1. 3C-SiC [F-43m], Sb on Si's site, charge +1, no free-carrier scattering: r2SCAN + T-matrix and Boltzmann transport (remark: this method missed its lab check on dopants that give free carriers; the defect's scattering is probably a little low; may not be converged in the phonon mesh; rough, as it's largely extrapolated to long waves) kL (300 K, defect conc. 1e21 cm⁻³) 71.7 W/(m·K)